Simulation summary

compound	symmetry	system	method	remark	result
MgLaAg2	P63/mmc	Au substituting for Ag, 1 in 16	WC	-	density of states within about 0.4 eV of the Fermi energy 0.714 states/eV per atom
cubic Sc3SiC	Pm-3m, no. 221	indium on the silicon site, 12.5% In	HSE12	-	density of states within about 0.4 eV of the Fermi energy 0.309 states/eV per atom
HfAu6In	C2/m	-	r2SCAN	-	density of states within about 0.4 eV of the Fermi energy 0.244 states/eV per atom
tetragonal Rb2VCl5Br	I4mm, no. 107	tantalum on the vanadium site, 1 in 4	HSE12	-	density of states within about 0.4 eV of the Fermi energy 0.000 states/eV per atom; net magnetic moment of the simulation cell (spin only) 4 μ_B; largest single-site spin moment (m_max) 1.852 μ_B
trigonal La3FeAl3Si2	P31m, no. 157	neutral aluminum vacancy, 27-atom cell	HSE06	-	density of states within about 0.4 eV of the Fermi energy 0.297 states/eV per atom; spin polarisation of the electronic states near the Fermi level 11.88 %; net magnetic moment of the simulation cell (spin only) 6.992 μ_B; largest single-site spin moment (m_max) 2.977 μ_B
Hf5S8	R-3m	Se substituting for S (3-fold site), 1 in 16	PBEsol	-	density of states within about 0.4 eV of the Fermi energy 0.317 states/eV per atom
orthorhombic Ti3IrO	Cmcm, no. 63	ruthenium on the iridium site, 1 in 6	r2SCAN	-	density of states within about 0.4 eV of the Fermi energy 0.617 states/eV per atom
rhombohedral Ti3GaC	R-3m, no. 166	-	r2SCAN	-	density of states within about 0.4 eV of the Fermi energy 0.635 states/eV per atom
cubic perovskite potassium iron trifluoride	-	oxygen on the fluorine site, 16.7% O	AM05	-	density of states within about 0.4 eV of the Fermi energy 0.492 states/eV per atom; spin polarisation of the electronic states near the Fermi level -84.05 %; net magnetic moment of the simulation cell (spin only) 8.895 μ_B; largest single-site spin moment (m_max) 3.437 μ_B
hexagonal Nb3Se4	P63/m, no. 176	palladium on the niobium site, 1 in 12	GFN1-xTB (tight binding)	-	density of states within about 0.4 eV of the Fermi energy 0.976 states/eV per atom
tetragonal Ag2Cu3	P42/m, no. 84	neutral silver vacancy, 30-atom cell	PBEsol	-	density of states within about 0.4 eV of the Fermi energy 0.292 states/eV per atom
monoclinic Ba3Pt7Ga2	C2/m, no. 12	aluminum on the platinum site (6-fold site), 1 in 21	HSE06	-	density of states within about 0.4 eV of the Fermi energy 0.298 states/eV per atom
tetragonal BaLaNiRuO6	I-4, no. 82	gallium on the ruthenium site, 1 in 4	PBEsol	doubtful: the moment doesn't fit the electron count, so bands are partly filled on this k-mesh	density of states within about 0.4 eV of the Fermi energy 0.387 states/eV per atom; spin polarisation of the electronic states near the Fermi level 27.65 %; net magnetic moment of the simulation cell (spin only) 14.53 μ_B; largest single-site spin moment (m_max) 1.529 μ_B
tetragonal Sc4ZrCu	P4/mmm, no. 123	zinc on the copper site, 1 in 4	LDA	-	density of states within about 0.4 eV of the Fermi energy 1.401 states/eV per atom
TaCoGe	Pnma	-	LDA	-	density of states within about 0.4 eV of the Fermi energy 0.551 states/eV per atom
Ti2InN MAX phase	-	iron on the titanium site, 1 in 16	PBEsol	-	density of states within about 0.4 eV of the Fermi energy 0.543 states/eV per atom; spin polarisation of the electronic states near the Fermi level -5.24 %; net magnetic moment of the simulation cell (spin only) 2.596 μ_B; largest single-site spin moment (m_max) 2.181 μ_B
Ca2Rh3Zn	R-3m	-	HSEsol	-	density of states within about 0.4 eV of the Fermi energy 0.411 states/eV per atom
tetragonal Ba5InGa2	I4/mcm, no. 140	neutral argon interstitial defect, 32-atom cell	PBEsol	doubtful: it relaxed to a cell whose proportions differ from the given one's by over 8%	density of states within about 0.4 eV of the Fermi energy 1.105 states/eV per atom
tetragonal ZrTa2Al4	I4/mmm, no. 139	neutral zirconium on the aluminum site, 28-atom cell	OFR2	-	density of states within about 0.4 eV of the Fermi energy 0.519 states/eV per atom
Ti3TaC2N2	R-3m	V substituting for Ta, 1 in 4	r2SCAN	-	density of states within about 0.4 eV of the Fermi energy 0.379 states/eV per atom
tetragonal Nb5Se4	I4/m, no. 87	gold on the niobium site (12-fold site), 1 in 15	r²SCAN+rVV10	-	density of states within about 0.4 eV of the Fermi energy 0.499 states/eV per atom
tetragonal Y4PtIn3	P4/mmm, no. 123	gold on the platinum site, 1 in 4	r²SCAN+SOC	-	density of states within about 0.4 eV of the Fermi energy 0.548 states/eV per atom
orthorhombic NaBaTa2O6	Cmmm, no. 65	neutral sodium on the tantalum site, 30-atom cell	r2SCAN	-	density of states within about 0.4 eV of the Fermi energy 0.510 states/eV per atom
tetragonal Sc4HfRu	P4/mmm, no. 123	yttrium on the scandium site (13-fold site), 1 in 16	PBEsol	-	density of states within about 0.4 eV of the Fermi energy 1.087 states/eV per atom